Simulation summary

[PBEsol ΔSCF on r²SCAN+rVV10 geometries] hydroxylated bixbyite Y2O3(111) surface with 3.1 bridging OH groups per nm², C atom (in C5HF6O2; bonded to H and 2 C) of reacted hexafluoroacetylacetone (enol) (split into C5HF6O2 (on Y) and H (on O)), at a coverage of 0.52/nm² (remark: its lab check passed, but had no case like this; other products may be lower; less sure, as electrons probably drifted into a level that the hole pulls down): binding energy E_b of the carbon 1s level with respect to the vacuum level of the surface without adsorbates (calibrated to one measured line) = 289.31 eV
[r2SCAN] a-GaZnO (Ga:Zn = 5:1), O atom (bonded to 3 Ga; 3.33 Å from the defect) at interstitial H (charge -1; as a hydroxyl; nearest metals Ga at 2.4 Å, Zn at 2.5 Å, Zn at 2.5 Å, Ga at 2.6 Å and Ga at 2.7 Å) (remark: not checked against measurements; a learned potential made the glass; metals trap two of the electrons; includes a lasting rearrangement of the glass; without the cell's charged background, about 0.2 eV higher per unit of positive charge; with the core hole its sign may differ): initial-state O 1s core-level binding energy shift relative to the O average in the defect-free film = 0.82 eV, initial-state O 1s core-level shift (CLS) from the same atom's binding energy in the pristine structure = 0.61 eV
[r2SCAN] amorphous In-Ga-Zn oxide (In:Ga:Zn = 1:2:1), O atom (bonded to 2 Ga and 1 Zn; 3.91 Å from the defect) at an O vacancy (charge +2; the missing O was bonded to 2 In, 1 Ga and 1 Zn; nearest metals In at 2.3 Å, In at 2.5 Å, Ga at 2.5 Å, Zn at 2.5 Å and In at 3.3 Å) (remark: not checked against measurements; a learned potential made the glass; without the cell's charged background, about 0.2 eV higher per unit of positive charge; with the core hole its sign may differ): initial-state O 1s core-level binding energy shift relative to the O average in the defect-free film = -0.23 eV, initial-state O 1s core-level shift (CLS) from the same atom's binding energy in the pristine structure = -0.07 eV
[r2SCAN] V2N (P-31m), O at a vacancy trap on the N sublattice, energetically preferred N site, 6 V in the coordination shell of O: net Bader charge of oxygen = -1.40 e, Bader atomic volume of oxygen = 8.4 Å3
[PBEsol] Ge diffusion along the Rh(111)/Ti-terminated TiN(111) coincidence interface, near-coincidence 16:13 cell, rotated through 13.9°, TiN layer under -0.4% and -0.4% in-plane strain (remark: the same calculation in r2SCAN missed its lab check; an idealized interface; metastable, as the host can rebuild around the defect): relative energy of the substitutional Ge–vacancy pair on Rh sites, referenced to the most stable Ge state there = 1.34 eV
[DD-r²SCAN] quartz (SiO2) (P3_221), Sn_{Si}–O_{i}, most stable geometry for each charge state (remark: not checked against measurements): Ω_rel at q = 0 = 26.0 Å3, strain derivative of the formation energy in charge state 0 under tensile biaxial strain in the (001) plane = -78 meV/%, lowest slope of formation energy vs. tensile strain among defect orientations, uniaxial stress along [100], charge 0 = -54 meV/%, strain derivative of the defect formation energy for uniaxial stress along [100] (tensile strain positive), charge state 0, maximum over defect orientations = -18 meV/%
[HSE06 ΔSCF on r²SCAN+rVV10 geometries] bare GaAs(110), N atom (bonded to 2 C and Si; one of 2 alike) of intact adsorbed SiH(NMe2)3, coverage 0.74 per nm² (remark: not checked against measurements): shift in nitrogen 1s binding energy from that of nitrogen bonded to 2 C and Si in tris(dimethylamino)silane vapour = 0.21 eV
[HISS] one extra water molecule, undissociated or as two hydroxyl groups, in amorphous Ga-Zn oxide with Ga:Zn = 1:2, at a site beside a void where it rests at charge 0 as two hydroxyls, with O bonded to Ga at 1.92 Å, Zn at 2.00 Å, Zn at 2.19 Å, and O bonded to Ga at 1.86 Å, Zn at 1.95 Å, Fermi level at the conduction band minimum, against water vapour (remark: a learned potential made the glass; not checked against measurements, and a related check on crystals missed; without dispersion; one site in one model): defect formation energy, q = 0 = -1.19 eV
[ωB97M-V//ωB97X-D3(BJ)] gaseous AsMe2(OiPr), name: isopropoxydimethylarsine (remark: the ion is at best metastable): As 4p character of the added electron's orbital in the geometry-optimised anion = 68 %, O 2p character of the added electron's orbital in the geometry-optimised anion = 18 %, H 1s character of the added electron's orbital in the geometry-optimised anion = 6 %, proportion of the additional electron's orbital in the relaxed negative ion not described by the free atoms' occupied shells = 5 %, root-mean-square (RMS) radius of the orbital occupied by the extra electron in the geometry-optimized anion = 2.1 Å
[PBEsol] Co at the coincidence interface of Mo(110) with N-terminated TiN(111), one solute atom per 0.98 nm², matched at 14:13 surface cells, rotated by 0.8°, TiN strained by 0.2% and -2.7% (remark: not checked against measurements; an idealized interface, with no sites tried inside the TiN): ΔE_seg for the most stable segregation site, bulk Mo substitutional reference (negative = attractive) = -0.41 eV
[r²SCAN+rVV10] hydroxylated α-Al2O3(0001), with 15.3 bridging OH per nm², reaction O-H* + Sn(OMe)4 → O-Sn(OMe)3* + MeOH (first ligand exchange), 1.37 nm² cell (remark: this method missed its lab check on barriers): energy barrier relative to the adsorbed reactants = 0.31 eV, ΔE‡ relative to separated reactants = -1.79 eV, ΔE‡_rev (adsorbed products → TS) = 0.31 eV
[r²SCAN+rVV10] OH-covered monoclinic HfO2(-111) (2.3 terminal OH nm⁻², 2.3 bridging OH nm⁻²), band of the O-H stretch of hydrogen-bonded OH bonded to two Hf (2 modes per cell) at the reacting site before the step O-H* + MoOCl4 → O-MoOCl3* + HCl, 1.3 nm² surface cell (remark: such values missed their lab check in r2SCAN+rVV10; other bonds also changed, which the equation doesn't show; rough for a hydrogen-bonded group): anharmonic wavenumber ν̃_anh (Morse approximation) = 2811 cm^-1
[rev-vdW-DF2 + harmonic transition-state theory] outward diffusion of C at the Ni/Si-terminated NiSi(010) surface, axes b < a < c, 1.7 C atoms/nm², from its most stable site up to 2.15 Å deep to that on the surface (remark: not checked against measurements; a host atom moved far off its site; the saddle leads to a state with a displaced host atom): log₁₀(k/s⁻¹) at 200 °C = 5.8, log₁₀(k/s⁻¹) at 300 °C = 7.0, log₁₀(k/s⁻¹) at 400 °C = 7.9
[rev-vdW-DF2] reaction Co(iPr-amd)2(g) + 12 H2O2(g) → Co(s) + 12 CO2(g) + 4 HCN(g) + 27 H2(g), iPr-amd: N,N'-diisopropylacetamidinate (remark: this method missed its lab check, putting depositions too far uphill): E_elec(products) − E_elec(reactants) = -19.91 eV, ΔG_rxn (200 °C, each gas at 1 bar) = -43.53 eV, ΔG_rxn (300 °C, each gas at 1 bar) = -47.27 eV, ΔG_rxn (400 °C, each gas at 1 bar) = -51.06 eV
[transition-state theory on HSE06-D3(BJ)//r²SCAN+rVV10] clean buckled-dimer Ge(100)-p(2×2), reaction ZnEt* → Zn* + Et* (further dissociation; following ZnEt2 → ZnEt* + Et*; the grafted Zn is bonded to one Ge of the surface), 1.28 nm² supercell (remark: not checked against measurements): common logarithm of the reaction rate constant over the barrier (s⁻¹) at T = 100 °C = 5.6, common logarithm of the reaction rate constant over the barrier (s⁻¹) at T = 200 °C = 7.0, common logarithm of the reaction rate constant over the barrier (s⁻¹) at T = 300 °C = 7.9, common logarithm of the reaction rate constant over the barrier (s⁻¹) at T = 400 °C = 8.5
[transition-state theory with Eckart tunneling on PBE0-D3(BJ)//ωB97X-D3(BJ)] gas-phase ligand-exchange reaction NbBr5 + SiH2I2 → NbBr4I + SiH2BrI (remark: not checked against measurements): log₁₀[k_∞(100 °C)/(cm³ molec⁻¹ s⁻¹)] = -23.8, log₁₀[k_∞(200 °C)/(cm³ molec⁻¹ s⁻¹)] = -22.1, log₁₀[k_∞(300 °C)/(cm³ molec⁻¹ s⁻¹)] = -21.0, log₁₀[k_∞(400 °C)/(cm³ molec⁻¹ s⁻¹)] = -20.2
[r2SCAN] AlRh (Pm-3m), P_{i}, P absorbed from P2 gas into its preferred site, coordinated to 2 Al and 4 Rh (remark: not checked against measurements; the small cell strains the interstitial, raising its energy): energy of solution ΔE_sol (ZPE not included) = 4.91 eV, zero-point-corrected energy of solution ΔE_sol = 4.96 eV
[r2SCAN] Si dangling bond (backed by two Si and one O) with added SH near the interface of HfO2/SiO2 on Si(001), 0.5 Å deep in Si, interface 4, bottom Si(001)/SiO2 interface (remark: one site in one model; its depth differs with its charge; this method missed its lab check): d(S-H), q = 0 = 1.344 Å, sulfur–hydrogen harmonic stretching wavenumber, charge state 0 = 2662 cm^-1, anharmonic ν(S-H), q = 0 = 2561 cm^-1, harmonic ω(S-D) at charge state 0 = 1911 cm^-1, anharmonic S-D LVM wavenumber, q = 0 = 1859 cm^-1
[HISS] bixbyite In2O3 (Ia-3), Ga on In's site next to a vacancy of In, on the In site with 6 O neighbours at a mean 2.19 Å and the In site with 6 O neighbours at a mean 2.19 Å, net spin 0 μB at charge -1 and 1 μB at charge -2, in a metastable form at charge -1 (remark: a lower electronic state was found; one charge is never the lowest (negative U); one vibration describes it poorly; such values missed their lab check): Huang–Rhys factor for lattice relaxation after the charge-state change -2 → -1, evaluated in charge state -1 = 62, 1D effective phonon energy ħΩ, charge -1, -1/-2 CCD = 59 meV, 1D effective phonon energy ħΩ, charge -2, -1/-2 CCD = 30 meV
[PBE0-D3(BJ)//ωB97X-D3(BJ)] the gas-phase ligand exchange Pt(CH3)2(cod) + SiH2I2 → Pt(CH3)(cod)I + SiH2ICH3, cod: 1,5-cyclooctadiene (remark: not checked against measurements; part of the path wasn't followed, so the barrier may be higher): H(TS) − ΣH(isolated starting reactants) at 298 K for step 2 of 2 on the singlet path = 69.5 kJ mol⁻¹
[DD-PBE0 on HSE06 geometries] ZnO, Pb_{Zn}, charge +1, spin 1/2, about C3v symmetry, nucleus: Zn with 4 O at 1.95 to 2.01 Å, 3.31 Å from the atom with the most spin, mean of 3 alike: eQV_zz/h (⁶⁷Zn) = 12.6 MHz, spin-up minus spin-down electron count in the atom's Voronoi cell = 0.001 electrons
[HISS] Mo on Al's site near the interface of amorphous Al2O3 on monolayer MoS2, 5.0 Å into the amorphous Al2O3 from interface 1, at a site bonded to 4 O, Fermi level at the VBM of monolayer MoS2, against bcc Mo and fcc Al (remark: one site in one model; includes a wider rearrangement of the stack; a hybrid's energy for a metal is a doubtful reference; not checked against measurements): formation energy (q = +2) = 0.97 eV
[r²SCAN with half a core hole] a-InGaO (In:Ga = 2:1), O atom (neighbours In at 2.08 Å (which has 6 O), In at 2.11 Å (6 O), In at 2.26 Å (7 O)), quenched sample no. 2, free of defects, convolved with a 1 eV broadening function, energies calibrated on the observed peak of ZnO (remark: not checked against measurements; a learned potential made the glass): O K-edge σ_abs at peak 1 of 4 = 1.39 Mb, O K-edge absorption cross section at the 2nd of 4 peaks = 0.73 Mb, O K-edge XANES intensity at the top of peak 3 of 4 (as a cross section) = 0.83 Mb, σ_peak (O K-edge, peak 4 of 4) = 0.51 Mb
[LAK on r²SCAN geometries] amorphous InGaZnO4, Zn atom (bonded to 3 O; to 4 O without the defect; 1.70 Å from the defect) at an O vacancy with one H 3.5 Å away (charge -1; as H on metal; the missing O was bonded to 3 In and 1 Zn; the metals nearest to the vacant site are Zn at 1.5 Å, Zn at 1.7 Å, Zn at 1.8 Å, Zn at 2.4 Å and Zn at 3.2 Å) (remark: such values missed their lab check; a learned potential made the glass; metals trap two of the electrons, and in HSE06 such forms are almost never as stable as charge +1; includes a lasting rearrangement of the glass): ⁶⁷Zn quadrupole coupling C_Q (eQV_zz/h) = 16.6 MHz